| Formula | Case | Theory | Remark | Result |
|---|---|---|---|---|
| the reaction Ir(MeCp)(cod)* → Ir(MeCp)* + cod* on Ir(111) | cod: 1,5-cyclooctadiene | harmonic transition-state theory on RPBE//rev-vdW-DF2 | DFT didn't follow the whole path | log10 kb (s⁻¹ per site, unit coverages) at 300 °C -15.9; log10 of the fraction of gas-phase collisions with the surface that lead to reaction at 300 °C -26.8 |
| loss of Cl from Al(CH3CH(CH2)CH3)2Cl* to form Al(CH3CH(CH2)CH3)2* + Cl* on the IrAl(110) facet with a mixed aluminum–iridium top layer | - | harmonic transition-state theory on RPBE//rev-vdW-DF2 | the saddle has no imaginary mode on a rigid slab; the saddle is mainly another motion than the bond's breaking | log10 kb (s⁻¹ per site, unit coverages) at 300 °C 10.7; log10 of the fraction of gas-phase collisions with the surface that lead to reaction at 300 °C -6.0 |
| MoO(CH3)Cl2* → MoOCl2* + CH3* on Mo(110) | - | harmonic transition-state theory on RPBE//rev-vdW-DF2 | the barrier may be far too high, as the path may not begin at the reactant's lowest pose; further bonds break past the saddle | log10 kb (s⁻¹ per site, unit coverages) at 300 °C 4.1 |
| reaction Ru(Me-amd)(CO)* → Ru(CO)* + Me-amd* on Ru(10-11) | Me-amd: N,N'-dimethylacetamidinate | harmonic transition-state theory on r2SCAN+rVV10//rev-vdW-DF2 | the same calculation in rev-vdW-DF2 missed its lab check on barriers | log10 kb (s⁻¹ per site, unit coverages) at 300 °C 6.9 |